DFT results

* SiO2 (amorphous, surface OH: 4.1 nm⁻²), band of the skeletal bend at N bonded to two C and Hf (mixed with the skeletal bend at Hf bonded to N and four O; one mode per cell) at the reacting site after the step O-H* + (O)2Hf(NEtMe)2* → (O)3Hf(NEtMe)* + HNEtMe (earlier: Hf(NEtMe)4 binds at O-H and loses NEtMe as HNEtMe, then the grafted group loses NEtMe as HNEtMe to another O-H), computational cell 1.5 nm² in area: DFT (PBEsol) (remark: such values missed their lab check in r2SCAN+rVV10; one small patch, and a learned potential made the glass; the product may have lower forms) harmonic vibrational frequency 411 cm^-1